K3Ag2AuAs2 (potassium silver gold arsenide) (C2/m), +1.2% biaxial strain in the (001) plane by PET-OMat-S (machine-learned potential) → volume 29.4 Å³/atom
Ba4BiTe2I (I4/mmm) by r²SCAN → hole eff. mass (directional harmonic avg.) 0.388 m₀, Voigt–Reuss–Hill shear modulus 15.73 GPa, VRH-averaged elastic modulus E 39.47 GPa, single-crystal elastic constant C11 68.09 GPa, single-crystal elastic constant C12 7.85 GPa
Bi2Ir2O7 (Fd-3m), -0.75% biaxial strain in the (111) plane by r²SCAN → electronic density of states near the Fermi level (within about 0.4 eV) 0.331 states/eV per atom, strain energy 1.636 meV/atom, direction-averaged in-plane stress σ_ip (positive for tension) -2.594 GPa
BaSrIrO4 (Cmcm) by GGA-PBEsol (remark: doubtful: the cells may be in different spin or electronic states, so their differences needn't come from the stated change) → electronic density of states near the Fermi level (within about 0.4 eV) 0.450 states/eV per atom
CsS3Cl (R3m) by AM05 (remark: without LO-TO splitting) → highest Γ-point phonon frequency 503 cm⁻¹
Ca6HfS8 (calcium hafnium sulfide) (Fm-3m) by GGA-PBEsol → formation enthalpy -2.09 eV atom⁻¹
GaB3N2P2, 2D sheet, -2% uniaxial strain in its plane, at right angles to a shortest lattice vector by WC (remark: doubtful: the cell may not be fully relaxed) → calculated VBM–CBM gap 1.73 eV
Nb2MoReS8 (niobium molybdenum rhenium sulfide) (P3m1) by rVV10 (remark: doubtful: the cells may be in different spin or electronic states, so their differences needn't come from the stated change) → net magnetization 0.01 Bohr magnetons per atom
VNb5Sn2 (P-4m2), -0.8% biaxial strain in the (100) plane by r²SCAN (remark: doubtful: the cells may differ in a second way, such as a distortion that only some of them made, so their differences needn't come from the stated change) → electronic density of states near the Fermi level (within about 0.2 eV) 1.265 states/eV per atom, strain energy -1.674 meV/atom, direction-averaged in-plane stress σ_ip (positive for tension) -0.604 GPa
Cd6MgZnS6Se2 (Fmm2), +2.4% biaxial strain in the (010) plane by r²SCAN → hole eff. mass (directional harmonic avg.) 0.404 m₀, strain energy 7.774 meV/atom, direction-averaged in-plane stress σ_ip (positive for tension) 2.211 GPa
CdGd3O (cadmium gadolinium oxide) (R-3m) by SevenNet-0 (machine-learned potential) → single-crystal elastic constant C44 30.85 GPa, max. Γ phonon freq. (computed cell) 270.5 cm⁻¹, Poisson's ratio (Voigt–Reuss–Hill average) 0.322, speed of sound (longitudinal, polycrystalline) 3.420 km/s, transverse sound velocity v_t of the polycrystalline aggregate 1.754 km/s, Debye characteristic temperature from elastic data 205.8 K
Lu4FeMg3 intermetallic (P4/mmm) by GGA-PBEsol (remark: without LO-TO splitting) → highest Γ-point phonon frequency 226 cm⁻¹